Task: estimate the transition-state theory on rev-vdW-DF2//r2SCAN+rVV10 (no better than guessing on published processes) result for the initial uptake of (cyclopentadienyl)tris(dimethylamido)hafnium after the inhibitor iodoethane (100 Pa; a full layer wherever it stays) on clean Ru(0001) surface versus an a-HfO₂ surface with 6.7 OH groups per nm² (precursor gas at 10 Pa) (remark: this method missed its lab check on sticking probabilities; first steps on ideal surfaces, not a film's selectivity; one patch of a glass that a learned potential made; this approach missed its lab check on selectivity; uptake on HfO2 is rough; uptake on Ru(0001) may be too high).
Answer: log10 of the ratio of the uptake rate on Ru(0001) to that on HfO₂ at 150 °C -10.3, log10 of the ratio of the uptake rate on Ru(0001) to that on HfO₂ at 250 °C -10.4 and log10 of the ratio of the uptake rate on Ru(0001) to that on HfO₂ at 350 °C -10.2